Calculated properties

Q: What does DFT (r2SCAN) give for Rh$_5$CuZn$_6$ (#71)?
A: The average partial charge on rhodium by Bader partitioning is -0.52 e, the average partial charge on copper by Bader partitioning is 0.04 e and the average partial charge on zinc by Bader partitioning is 0.43 e.